Computed values

- clean m-HfO<sub>2</sub>(001), Cl atom (in BCl2; bonded to B, and to Hf of the surface) of reacted BCl3 (split into BCl2 (on Hf and O) and Cl (on Hf)), adsorption density 0.95 nm⁻²: HSE06 ΔSCF on r2SCAN+rVV10 geometries (remark: its lab check passed, but had no case like this; the surface is metastable, as it has a lower form; other products may be lower) core-level Cl 2p3/2 binding energy (from the vacuum level of the adsorbate-free surface, calibrated to one measured line) 205.23 eV
- gaseous chlorodimethylgallium (GaMe2Cl), Cl atom (bonded to Ga), gas phase, single molecule: HSE06 ΔSCF on r2SCAN+rVV10 geometries (remark: its lab check passed, but lacked some of these elements) core-level Cl 2p3/2 binding energy (from the vacuum level, calibrated to one measured line) 204.82 eV, core-level Cl 2p3/2 binding-energy shift (relative to Cl bonded to H in gaseous HCl) -2.57 eV
- hydroxylated (001) surface of monoclinic ZrO<sub>2</sub> with 7.5 bridging OH groups per nm², Cl atom (in Cl3Hf; bonded to Hf, and to Zr of the surface; accepting an H bond from O) of the adsorbed product of the step O-H* + HfCl4 → O-HfCl3* + HCl, adsorption density 0.93 nm⁻²: HSE06 ΔSCF on r2SCAN+rVV10 geometries (remark: its lab check passed, but had no case like this; the product may have lower forms) core-level Cl 2p3/2 binding energy (from the vacuum level of the adsorbate-free surface, calibrated to one measured line) 204.05 eV
- bare RuAl(110), Cl atom (bonded to Mo, and to Ru of the surface; one of 4 alike) of intact adsorbed MoCl5, coverage 1.00 per nm²: r2SCAN ΔSCF on r2SCAN+rVV10 geometries (remark: its lab check passed, but had no case like this; at best metastable, as a reacted form is lower) core-level Cl 2p3/2 binding energy (from the Fermi level, calibrated to one measured line) 198.24 eV